DFT results

gas-phase dissociative ionization e⁻ + WOF4(NHMe2) → WOF3(NHMe2) + F⁺ + 2 e⁻ by PBE0-D3(BJ)//ωB97X-D3(BJ) (remark: not checked against measurements) -> reaction threshold energy from thermochemistry at 0 K 22.29 eV
Cu (Fm-3m), unsupported 0.76-nm-thick nanosheet with (110) faces, made, 6 atomic layers, with 5.5 F atoms/nm² adsorbed in an ordered layer on the top face by PBEsol on rescaled r2SCAN geometries (remark: this method missed its lab check on elements' work functions) -> mean work function φ (upper and lower surfaces) 5.29 eV
glassy La2Si2O7, reaction La-O + HF → La-F + H-O of one molecule with one La-O bond, at one 2.46 Å bond picked as typical, with the attacked La bonded to 6 O, and the leaving O to 1 Si and 2 La at angles of 120° and 132° to the bond by r2SCAN+rVV10 (remark: this method missed its lab check on reaction energies; a learned potential made the glass; other bonds change too; the search is unsure in glasses with a metal; the molecule falls apart with no barrier) -> energy of reaction from the separated gas molecule and glass, negative when energetically favored -0.60 eV
elementary step AlHCl2* + * → AlHCl* + Cl* on Ru(0001) by rev-vdW-DF2 (remark: the saddle is mainly another motion than the bond's breaking) -> d(Al–Cl) at the transition state for the bond being cleaved 2.36 Å, absolute value of the transition-state imaginary frequency, frozen slab 42 cm-1, Q_ads^TS (Bader, net) 0.22 e, zero-point energy correction to the forward activation energy -0.01 eV
low-density amorphous InGaZnO4 (5.53 g/cm³), O atom (neighbours Ga at 1.86 Å (which has 4 O), Ga at 1.94 Å (4 O), In at 2.06 Å (5 O); 2.79 Å from the defect) at interstitial H (charge -1; as H on metal; nearest metals Ga at 1.6 Å, Zn at 1.7 Å, Ga at 3.1 Å, Ga at 3.1 Å and Ga at 3.1 Å) by HSE06 ΔSCF on r2SCAN geometries (remark: not checked against measurements; a learned potential made the glass; usually not the lowest form at this charge; without the cell's charged background, about 0.2 eV higher per unit of positive charge) -> ΔEB(O 1s) with respect to the pristine-film O average -0.18 eV
reaction SiH3Cl* → SiH2Cl* + H* on Si-terminated ZrSi2(021) (axes c < a < b) by harmonic transition-state theory on optB88-vdW//rev-vdW-DF2 (remark: the same calculation in rev-vdW-DF2 missed its lab check on barriers; DFT didn't follow the whole path) -> lg(k_fwd/s⁻¹) at 200 °C 9.1, lg(k_fwd/s⁻¹) at 300 °C 9.7, lg(k_fwd/s⁻¹) at 400 °C 10.0, lg(k_rev/s⁻¹) at 300 °C, site-normalised, unit coverages 0.0, log10 of the reactive sticking probability at 300 °C -2.0
the gas-phase ion-pair formation e⁻ + TeOBr2 → TeOBr⁺ + Br⁻ + e⁻ by r2SCAN-D4//ωB97X-D3(BJ) (remark: not checked against measurements) -> reaction threshold energy from thermochemistry at 0 K 7.83 eV
gas-phase reaction ZnCl2 → ZnCl + Cl by a collision-limit estimate on CCSD(T)//PBE0-D3(BJ) with Lindemann falloff (remark: not checked against measurements) -> upper bound on the rate constant as log10(k/s⁻¹), 300 °C, 100 Pa N2 -27.8
layer of atomically adsorbed N on the (010) facet of ScSi terminated by scandium and silicon (indexed with c < a < b), 1.16 nm² cell by RPBE//rev-vdW-DF2 (remark: not checked against measurements; the surface itself rearranges) -> average formation energy per adsorbate at a coverage of 14.6 nm⁻², relative to gas-phase N2 -0.88 eV, average formation energy per adsorbate at a coverage of 15.5 nm⁻², relative to gas-phase N2 -0.84 eV
*Ta(NH)Br → *Ta(HBr)N on ε-TaN(10-11) (N-terminated) by harmonic transition-state theory on r2SCAN+rVV10//rev-vdW-DF2 (remark: the same calculation in rev-vdW-DF2 missed its lab check on barriers) -> lg(k_fwd/s⁻¹) at 200 °C -17.4, lg(k_fwd/s⁻¹) at 300 °C -12.0, lg(k_fwd/s⁻¹) at 400 °C -8.2, log10 kr (s⁻¹) for the reverse reaction at 300 °C 8.6
4H-SiC (P6_3mc), W at an interstitial site, 4H polytype, charge +1, spin 1/2, about C3v symmetry, nucleus: Si with 4 C at 1.88 to 1.89 Å, 3.67 Å from the atom with the most spin, mean of 3 alike by HSE06 (remark: the isotropic part lacks core polarization) -> Si-29 contact hyperfine constant -14.0 MHz, ²⁹Si anisotropic HFCC A_aniso (A∥ = A_iso + 2A_aniso) -1.22 MHz
HF-treated MoO3(010) (alpha phase, bare before treatment, 3.1 molecules adsorbed per nm²), removal of one surface atom as H2O(g), 1.29 nm² cell by r2SCAN+rVV10 (remark: not checked against measurements; an upper bound; the slab may be too thin) -> removal energy at the easiest site found, with any ligands taken from the surface 1.02 eV
[Cu(C2H3N3)(H2O)5]²⁺ dissolved in water, octahedral, doublet, ligand bound by 1 ring N, protonated at ring N; ligand, in any protonation state: 1,2,3-triazole by ωB97M-V/SMD//B3LYP-D4 with no outer waters -> ligand ring N–Cu Wiberg bond order 0.26, lowest Cu–H2O bond order (Wiberg) 0.07, highest WBI among the Cu–H2O bonds 0.18
Cu2O(100) with 5.6 bridging OH per nm² (a model of copper's native oxide), reaction C3H9OSi* + H2 → C3H10OSi + H* at a full inhibitor layer of (dimethylamino)trimethylsilane (bound by SiMe3(NMe2) + H* → SiC3H9* + C2H7N; 2.8 per nm²), 1.43 nm² cell by r2SCAN+rVV10 -> r(H–Cu) for the bond formed, product structure 1.57 Å
α-cristobalite SiO2(101) surface with a single-silanol density of 4.9 nm⁻², reaction O-Si(nPr)(OMe)2* + H → O-Si(nPr)(OMe)* + MeOH (ligand's removal by a hydrogen atom; following O-H* + Si(nPr)(OMe)3 → O-Si(nPr)(OMe)2* + MeOH; the grafted Si is bonded to one O of the surface), 1.63 nm² cell by transition-state theory on ωB97M-V//r2SCAN+rVV10 (remark: not checked against measurements) -> common logarithm of the barrier-crossing frequency per free site, in s⁻¹, from the gas at 1 Torr and 100 °C -16.7, common logarithm of the barrier-crossing frequency per free site, in s⁻¹, from the gas at 1 Torr and 200 °C -12.1, common logarithm of the barrier-crossing frequency per free site, in s⁻¹, from the gas at 1 Torr and 300 °C -9.1, common logarithm of the barrier-crossing frequency per free site, in s⁻¹, from the gas at 1 Torr and 400 °C -7.0
aqueous-phase Si–N bond breaking by H3PO4 in silicon nitride modeled by the Si(NH2)2F-N(SiH3)2 cluster, 3 further explicit waters, etchant at 1 mol/L, associative path by r2SCAN-D4/SMD//B3LYP-D4 (remark: this method missed its lab check; in ωB97M-V/SMD it lies below a neighboring minimum, so is no barrier from that side) -> G_rel of the 4th TS (H transfer, 25 °C, zero at separated reactants) -77.2 kJ/mol
the gas-phase insertion SiCl4 + SiF2 → SiCl3SiClF2 by ωB97X-D3(BJ) -> Hirshfeld charge on the less positive Si at the reaction site in the product 0.26 e, Hirshfeld charge on the more positive Si at the reaction site in the product 0.40 e
β-Ga2O3 (C2/m), Mn at an interstitial site by r2SCAN with HSE06 band edges (remark: a lower state may be missing; less sure for a partly filled d or f shell; the host's gap may be too narrow) -> transition level ε(2+/+) measured from the VBM 3.64 eV, transition level ε(2+/+) measured down from the CBM 0.56 eV
diamond cubic Si (Fd-3m), N on Si's site next to Pt on Si's site, charge 0, spin 1/2, about C1 symmetry, nucleus: Si with 3 Si at 2.35 to 2.36 Å and 1 Pt at 2.37 Å, 2.37 Å from the atom with the most spin by HSE06 (remark: this charge is never the stable one; the isotropic part lacks core polarization) -> ²⁹Si A-tensor principal component of least magnitude -124 MHz, ²⁹Si principal hyperfine coupling constant (intermediate in magnitude) -126 MHz, largest-magnitude principal value of the ²⁹Si hyperfine tensor -184 MHz
diffusion of the Ru vacancy along the coincidence interface of RuAl(110) with Ta-terminated WC-type TaN(0001), matched at 6:10 surface cells, rotated by 24.7°, TaN strained by 1.6% and -0.5% by PBEsol (remark: the same calculation in r2SCAN missed its lab check; an idealized interface) -> defect segregation energy, E_seg, from the RuAl bulk to the boundary (negative for attraction) -0.32 eV
gas-phase ligand exchange Al(CH3CH(CH3)O)(CH3)2 + SiH3N(CH3)2 → Al(CH3CH(CH3)O)(N(CH3)2)(CH3) + SiH3CH3 by PW6B95-D3(BJ)//ωB97X-D3(BJ) (remark: not checked against measurements) -> ΔH_rxn at 298 K -39.9 kJ/mol
otherwise clean Al0.25Ga0.75N(10-10) surface, reaction CH3* + H* → CH4(g) (recombinative desorption) at two bonded surface atoms (Ga-CH3 and N-H), 1.29 nm² cell by r2SCAN+rVV10 (remark: one random arrangement of the alloy) -> TS distance between the C and H atoms that become bonded 1.37 Å, TS bond length of the Ga–C bond that is cleaved 2.19 Å, TS bond length of the N–H bond that is cleaved 1.47 Å, lower bound on the imaginary mode frequency at the first-order saddle point 1502 cm-1
(431) twin boundary in θ-CuAl2 by LAK + Landauer transport (remark: the same calculation in r2SCAN missed its lab check on pure metals' clean boundaries; may include another fault beside the boundary) -> RA 1.36 fΩ m², average reflection probability R 55.2 %, Landauer conductance per unit cross-sectional area 0.4056 ×10¹⁵ S/m²
amorphous Si3N4 with 4.3×10¹⁴ cm⁻² NH2 and 4.3×10¹⁴ cm⁻² NH, tricarbonyl(trimethylenemethane)ruthenium adsorbed on a full inhibitor layer of benzoic acid (bound by PhCOOH + NH2* → C7H5O2* + NH3; 4.3 per nm²), less one molecule per cell,, 1.16 nm² cell, gas at 10 Pa by transition-state theory on HSE06-D3(BJ)//r2SCAN+rVV10 (remark: not checked against measurements; one patch of a glass that a learned potential made; the slab has a lower form; with estimated vibrations) -> log10 of the equilibrium fractional coverage of the molecular (non-dissociated) precursor state at 250 °C, ignoring its reactions -8.6